DFT results

Ta4MoCr (space group P4/mmm), neutral Mo vacancy, 24-atom cell, from the pure elements by HSE (remark: doubtful: it includes the strain energy of another functional's geometry) -> formation enthalpy 2.75 eV
Mo2Ta5 (100) surface (space group I4/mmm), d_slab = 6.4 Å by EAM (force field) -> E_surf 2.44 J m⁻²
ordered KPbAs0.5Sb0.5 (space group P3m1), Se incorporated on the Sb sublattice, 1 out of 4 by PET-MAD-S 1.6 (machine-learned potential) -> substitutional energy -0.75 eV
Ag8Sn3 (space group C2/m), Ga substituting for Sn (next to 11 Ag and 1 Sn), 1 in 9 by r²SCAN -> cell parameter a 9.428 angstrom, b-axis length 4.210 angstrom, unit-cell parameter c 10.81 angstrom, average distance from the dopant site to its 12 nearest neighbors 2.948 angstrom, volume change per atom -1.275 %